DFT results

HISS gives the C vacancy (V_C) near the SiO$_2$/4H-SiC(1$\bar{1}$00) interface (site coordinated to 4 Si in the 4H-SiC layer, at a distance of 1.2 Å from interface 2) (remark: one site in one model; shallow levels aren't counted; the carrier is trapped on other atoms nearby; involves a charge that breaks a bond of the interface's own) a lowest-formation-energy charge state with the Fermi level at the valence band edge of 4H-SiC of 2 e and a thermodynamically stable charge state with the Fermi level at the 4H-SiC CBM of -2 e.